## ordered Ga₀.₇₅In₀.₂₅P (space group P3m1, No. 156)
GW (G0W0@PBE) results
calculated smallest valence-to-conduction band gap at the same k-point: 1.663 eV